Calculated properties

pristine Al(111), surface Al atom (bonded to 9 Al, and to O of the adsorbate; 0.1 Å above the adsorbate-free surface's top heavy atom; one of 3 alike) beside adsorbed atomic O, at a coverage of 0.91/nm² by r2SCAN+rVV10 → shortest Al–Al bond 2.77 Å, longest Al–Al bond length 2.91 Å, interatomic distance of the Al-O bond (substrate to adsorbate) 1.84 Å
otherwise H-covered Si(001)-2×1, with its top layer of Ge, band of the antisymmetric stretch of H bonded to B and Ge (mixed with the symmetric stretch of H bonded to B and Ge; one mode per cell) at the reacting site after the step B2H6(g) → BH3* + BH3(g) (at the two atoms of one dimer (bare Ge and bare Ge)), slab model with a cell area of 2.4 nm² by rev-vdW-DF2 (remark: the product may have lower forms) → ν̃_harm 1389 cm^-1
α-cristobalite SiO2(101) slab with 4.9 single Si–OH groups per square nanometer of surface, reaction O-H* + GeMe4 → O-GeMe3* + CH4 (first ligand exchange), computational cell spanning 1.63 nm^2 by r2SCAN+rVV10 → TS bond length of the new H-C bond 1.16 Å, TS bond length of the new Ge-O bond 2.69 Å, TS bond length of the scissile O-H bond 1.67 Å, TS bond length of the scissile Ge-C bond 2.40 Å
gas-phase reaction Al(CH3CH(CH2)CH3)2(CH3) → Al(CH3CH(CH2)CH3)2 + CH3 by optB88-vdW//PBE0-D3(BJ) (remark: not checked against measurements) → enthalpy of reaction at 298 K 326.7 kJ/mol